First-principles data

Pb2HgO2(SO4) (space group P-1) | r²SCAN+rVV10 | mean Bader basin volume V_Bader of Pb: 23.4 Å^3 | mean Bader basin volume V_Bader of Hg: 21.9 Å^3 | mean Bader basin volume V_Bader of S: 3.5 Å^3 | mean Bader basin volume V_Bader of O: 14.6 Å^3
Cs2TlNi2F7 (space group I4/mmm) | r²SCAN+U | mean Bader basin volume V_Bader of Cs: 32.1 Å^3 | mean Bader basin volume V_Bader of Tl: 24.1 Å^3 | mean Bader basin volume V_Bader of Ni: 8.9 Å^3 | mean Bader basin volume V_Bader of F: 13.1 Å^3
Ir3 Mn1 Zr2 (space group R3̄m) | r2SCAN | mean Bader basin volume V_Bader of Zr: 13.6 Å^3 | mean Bader basin volume V_Bader of Mn: 10.9 Å^3 | mean Bader basin volume V_Bader of Ir: 20.3 Å^3
Co1 F6 Li1 Na2 (space group I4/m) | r²SCAN+U | mean Bader basin volume V_Bader of Na: 8.4 Å^3 | mean Bader basin volume V_Bader of Li: 2.8 Å^3 | mean Bader basin volume V_Bader of Co: 6.8 Å^3 | mean Bader basin volume V_Bader of F: 13.1 Å^3
Ba3 Cr1 S5 (space group P6₃/mcm) | r2SCAN | mean Bader basin volume V_Bader of Ba: 25.2 Å^3 | mean Bader basin volume V_Bader of Cr: 9.9 Å^3 | mean Bader basin volume V_Bader of S: 27.8 Å^3
Al1 Bi1 In2 Se6 (space group C2/c) | r²SCAN+rVV10 | mean Bader basin volume V_Bader of Bi: 25.3 Å^3 | mean Bader basin volume V_Bader of In: 19.9 Å^3 | mean Bader basin volume V_Bader of Al: 6.9 Å^3 | mean Bader basin volume V_Bader of Se: 36.1 Å^3
HgZr2I4 (space group C2/m) | r²SCAN+rVV10 | mean Bader basin volume V_Bader of Hg: 43.1 Å^3 | mean Bader basin volume V_Bader of Zr: 17.3 Å^3 | mean Bader basin volume V_Bader of I: 39.5 Å^3
Fr2 Pd1 S2 (space group Immm) | r²SCAN+rVV10 | mean Bader basin volume V_Bader of Fr: 37.2 Å^3 | mean Bader basin volume V_Bader of Pd: 20.9 Å^3 | mean Bader basin volume V_Bader of S: 27.1 Å^3
Au1 Ce3 S6 (space group Cmc2₁) | r2SCAN | mean Bader basin volume V_Bader of Ce: 19.0 Å^3 | mean Bader basin volume V_Bader of Au: 25.0 Å^3 | mean Bader basin volume V_Bader of S: 26.2 Å^3
Na3HfF7 (space group Cm) | r2SCAN | mean Bader basin volume V_Bader of Na: 8.5 Å^3 | mean Bader basin volume V_Bader of Hf: 9.6 Å^3 | mean Bader basin volume V_Bader of F: 15.8 Å^3
Ba2 Si7 Sr3 (space group P6̄2m) | r2SCAN | mean Bader basin volume V_Bader of Ba: 29.7 Å^3 | mean Bader basin volume V_Bader of Sr: 20.2 Å^3 | mean Bader basin volume V_Bader of Si: 28.4 Å^3
Co1 V1 Zr1 (space group Amm2) | r2SCAN | mean Bader basin volume V_Bader of Zr: 14.7 Å^3 | mean Bader basin volume V_Bader of V: 14.1 Å^3 | mean Bader basin volume V_Bader of Co: 16.6 Å^3